Calculated properties

| Formula | Space group | Theory | Result |
|---|---|---|---|
| orthorhombic RuRh5Ga6 intermetallic | No. 71 | r2SCAN | number of 4d electrons per ruthenium atom in filled states 7.6; occupied Ru 4d band center relative to the Fermi level -2.59 eV; number of 4d electrons per rhodium atom in filled states 8.4; occupied Rh 4d band center relative to the Fermi level -3.12 eV; number of 4s electrons per gallium atom in filled states 1.0; occupied Ga 4s band center relative to the Fermi level -8.16 eV |
| ZrNi4Ga2Al | R-3m | r2SCAN | number of 4d electrons per zirconium atom in filled states 3.1; occupied Zr 4d band center relative to the Fermi level -2.39 eV; number of 3d electrons per nickel atom in filled states 8.9; occupied Ni 3d band center relative to the Fermi level -2.22 eV; number of 4s electrons per gallium atom in filled states 1.2; occupied Ga 4s band center relative to the Fermi level -7.50 eV |
| C14H17NO2S3 | P-1 | r2SCAN+rVV10 | number of 2p electrons per carbon atom in filled states 2.9; centroid of the occupied C 2p PDOS (E_VBM = 0) -4.90 eV; number of 1s electrons per hydrogen atom in filled states 0.7; centroid of the occupied H 1s PDOS (E_VBM = 0) -5.26 eV; number of 2p electrons per oxygen atom in filled states 4.8; centroid of the occupied O 2p PDOS (E_VBM = 0) -4.08 eV |
| tetragonal niobium nickel arsenide (Nb4NiAs) | No. 124 | r2SCAN | number of 4d electrons per niobium atom in filled states 4.3; occupied Nb 4d band center relative to the Fermi level -2.19 eV; number of 3d electrons per nickel atom in filled states 8.7; occupied Ni 3d band center relative to the Fermi level -2.89 eV; number of 4s electrons per arsenic atom in filled states 1.4; occupied As 4s band center relative to the Fermi level -12.64 eV |
| Y5Si4 | P41212 | r2SCAN | number of 4d electrons per yttrium atom in filled states 2.1; occupied Y 4d band center relative to the Fermi level -2.13 eV; number of 3p electrons per silicon atom in filled states 3.1; occupied Si 3p band center relative to the Fermi level -2.49 eV |
| orthorhombic La2RhPd intermetallic | No. 38 | r2SCAN | number of 4d electrons per palladium atom in filled states 9.2; occupied Pd 4d band center relative to the Fermi level -3.51 eV |
| rhombohedral cesium scandium protactinium selenide (Cs3Sc3PaSe8) | No. 166 | r2SCAN+rVV10 | number of 5p electrons per cesium atom in filled states 6.0; centroid of the occupied Cs 5p PDOS (E_VBM = 0) -9.92 eV; number of 3d electrons per scandium atom in filled states 1.6; number of 6d electrons per protactinium atom in filled states 2.5; number of 5f electrons per protactinium atom in filled states 1.8; centroid of the occupied Pa 5f PDOS (E_VBM = 0) -1.05 eV |
| monoclinic barium rhodium oxide (Ba8Rh2O) | No. 12 | r2SCAN+rVV10 | number of 5p electrons per barium atom in filled states 6.0; occupied Ba 5p band center relative to the Fermi level -14.15 eV; number of 4d electrons per rhodium atom in filled states 9.1; occupied Rh 4d band center relative to the Fermi level -1.98 eV; number of 2p electrons per oxygen atom in filled states 5.3; occupied O 2p band center relative to the Fermi level -3.72 eV |
| orthorhombic Zr3Co2Ga3 intermetallic | No. 63 | r2SCAN | number of 4p electrons per gallium atom in filled states 2.5; occupied Ga 4p band center relative to the Fermi level -2.53 eV |
| orthorhombic V2Mo5Cr intermetallic | No. 55 | r2SCAN | number of 3d electrons per vanadium atom in filled states 3.8; occupied V 3d band center relative to the Fermi level -1.82 eV; number of 4d electrons per molybdenum atom in filled states 5.2; occupied Mo 4d band center relative to the Fermi level -2.68 eV; number of 3d electrons per chromium atom in filled states 5.1; occupied Cr 3d band center relative to the Fermi level -1.94 eV |
| tetragonal cesium rubidium cadmium chloride (Cs2RbCd2Cl7) | No. 139 | r2SCAN+rVV10 | number of 5p electrons per cesium atom in filled states 6.0; centroid of the occupied Cs 5p PDOS (E_VBM = 0) -6.14 eV; number of 4p electrons per rubidium atom in filled states 6.0; centroid of the occupied Rb 4p PDOS (E_VBM = 0) -8.63 eV; number of 4d electrons per cadmium atom in filled states 10; centroid of the occupied Cd 4d PDOS (E_VBM = 0) -6.61 eV |
| ScZrNi | Pnma | r2SCAN | number of 3d electrons per scandium atom in filled states 1.8; occupied Sc 3d band center relative to the Fermi level -1.58 eV; number of 4d electrons per zirconium atom in filled states 3.3; occupied Zr 4d band center relative to the Fermi level -1.85 eV; number of 3d electrons per nickel atom in filled states 8.8; occupied Ni 3d band center relative to the Fermi level -2.37 eV |
| tetragonal NbMo4Ir5 intermetallic | No. 123 | r2SCAN | number of 4d electrons per niobium atom in filled states 4.2; occupied Nb 4d band center relative to the Fermi level -2.59 eV; number of 4d electrons per molybdenum atom in filled states 5.2; occupied Mo 4d band center relative to the Fermi level -3.01 eV; number of 5d electrons per iridium atom in filled states 7.8; occupied Ir 5d band center relative to the Fermi level -3.46 eV |
| tetragonal TiMoGa intermetallic | No. 139 | r2SCAN | number of 4p electrons per gallium atom in filled states 2.5; occupied Ga 4p band center relative to the Fermi level -2.53 eV |
| hexagonal BaNi5 intermetallic | No. 191 | r2SCAN | number of 5p electrons per barium atom in filled states 5.9; occupied Ba 5p band center relative to the Fermi level -12.76 eV; number of 3d electrons per nickel atom in filled states 8.9; occupied Ni 3d band center relative to the Fermi level -1.73 eV |
| orthorhombic potassium lead fluoride (K2PbF4) | No. 55 | r2SCAN | number of 3p electrons per potassium atom in filled states 6.0; centroid of the occupied K 3p PDOS (E_VBM = 0) -11.30 eV; number of 6s electrons per lead atom in filled states 1.9; centroid of the occupied Pb 6s PDOS (E_VBM = 0) -4.85 eV; number of 6p electrons per lead atom in filled states 0.7; centroid of the occupied Pb 6p PDOS (E_VBM = 0) -3.29 eV |
| Cs5K3I8 | R-3m | r2SCAN+rVV10 | number of 5p electrons per cesium atom in filled states 6.0; centroid of the occupied Cs 5p PDOS (E_VBM = 0) -6.89 eV; number of 3p electrons per potassium atom in filled states 6.0; centroid of the occupied K 3p PDOS (E_VBM = 0) -12.33 eV; number of 5p electrons per iodine atom in filled states 5.8; centroid of the occupied I 5p PDOS (E_VBM = 0) -0.44 eV |
| Cr2VO5 | I41/amd | r2SCAN+U | number of 3d electrons per chromium atom in filled states 4.1; centroid of the occupied Cr 3d PDOS (E_VBM = 0) -3.49 eV; number of 3d electrons per vanadium atom in filled states 3.0; centroid of the occupied V 3d PDOS (E_VBM = 0) -4.52 eV; number of 2p electrons per oxygen atom in filled states 4.9; centroid of the occupied O 2p PDOS (E_VBM = 0) -4.94 eV |
| rhombohedral bismuth aluminum bromide (Bi5Al3Br12) | No. 167 | r2SCAN+rVV10 | number of 6s electrons per bismuth atom in filled states 1.9; centroid of the occupied Bi 6s PDOS (E_VBM = 0) -9.58 eV; number of 6p electrons per bismuth atom in filled states 2.7; centroid of the occupied Bi 6p PDOS (E_VBM = 0) -1.44 eV; number of 3p electrons per aluminum atom in filled states 1.6; number of 4p electrons per bromine atom in filled states 5.4 |
| orthorhombic Y3PdCu3 intermetallic | No. 44 | r2SCAN | number of 4d electrons per yttrium atom in filled states 2.1; occupied Y 4d band center relative to the Fermi level -2.08 eV; number of 4d electrons per palladium atom in filled states 9.3; occupied Pd 4d band center relative to the Fermi level -3.57 eV; number of 3d electrons per copper atom in filled states 9.7; occupied Cu 3d band center relative to the Fermi level -3.24 eV |
| monoclinic NaBiSiS4 | No. 14 | r2SCAN | number of 6s electrons per bismuth atom in filled states 2.0; centroid of the occupied Bi 6s PDOS (E_VBM = 0) -9.60 eV; number of 6p electrons per bismuth atom in filled states 2.1; number of 3p electrons per silicon atom in filled states 2.2; number of 3p electrons per sulfur atom in filled states 4.7; centroid of the occupied S 3p PDOS (E_VBM = 0) -1.94 eV |
| orthorhombic thallium aluminum fluoride (Tl2AlF5) | No. 63 | r2SCAN | number of 6s electrons per thallium atom in filled states 1.8; centroid of the occupied Tl 6s PDOS (E_VBM = 0) -1.84 eV; number of 6p electrons per thallium atom in filled states 0.4; centroid of the occupied Tl 6p PDOS (E_VBM = 0) -3.03 eV; number of 3p electrons per aluminum atom in filled states 0.6; centroid of the occupied Al 3p PDOS (E_VBM = 0) -4.49 eV |
| trigonal NiIrSn2 intermetallic | No. 164 | r2SCAN | number of 5p electrons per tin atom in filled states 2.6; occupied Sn 5p band center relative to the Fermi level -3.54 eV |
| orthorhombic indium gallium telluride (InGa4Te7) | No. 31 | r2SCAN+rVV10 | number of 5s electrons per tellurium atom in filled states 1.7; centroid of the occupied Te 5s PDOS (E_VBM = 0) -10.93 eV; number of 5p electrons per tellurium atom in filled states 4.2; centroid of the occupied Te 5p PDOS (E_VBM = 0) -2.47 eV |
| monoclinic Y2RhGa3 intermetallic | No. 8 | r2SCAN | number of 4p electrons per gallium atom in filled states 2.2; occupied Ga 4p band center relative to the Fermi level -2.82 eV |
| orthorhombic WMo2 intermetallic | No. 63 | r2SCAN | number of 5d electrons per tungsten atom in filled states 4.8; occupied W 5d band center relative to the Fermi level -3.12 eV; number of 4d electrons per molybdenum atom in filled states 5.2; occupied Mo 4d band center relative to the Fermi level -3.04 eV |
| tetragonal Ba2MgPd4Sn3 intermetallic | No. 115 | r2SCAN | number of 5p electrons per tin atom in filled states 3.1; occupied Sn 5p band center relative to the Fermi level -2.48 eV |
| trigonal barium magnesium tin oxide (Ba3MgSn2O9) | No. 164 | r2SCAN | number of 2p electrons per oxygen atom in filled states 5.2; occupied O 2p band center relative to the Fermi level -1.64 eV |
| hexagonal scandium nickel telluride (Sc6NiTe2) | No. 189 | r2SCAN | number of 5p electrons per tellurium atom in filled states 4.6; occupied Te 5p band center relative to the Fermi level -4.61 eV |
| monoclinic Nb2Cr4Si3C3 | No. 15 | r2SCAN | number of 2p electrons per carbon atom in filled states 3.2; occupied C 2p band center relative to the Fermi level -5.04 eV |
| HfV2 | P63/mmc | r2SCAN | number of 5d electrons per hafnium atom in filled states 3.1; occupied Hf 5d band center relative to the Fermi level -1.38 eV; number of 3d electrons per vanadium atom in filled states 4.0; occupied V 3d band center relative to the Fermi level -1.19 eV |
| monoclinic Ti2V4Si3C3 | No. 15 | r2SCAN | number of 3d electrons per titanium atom in filled states 2.9; occupied Ti 3d band center relative to the Fermi level -2.89 eV; number of 3d electrons per vanadium atom in filled states 3.9; occupied V 3d band center relative to the Fermi level -2.87 eV; number of 3p electrons per silicon atom in filled states 2.9; occupied Si 3p band center relative to the Fermi level -4.03 eV |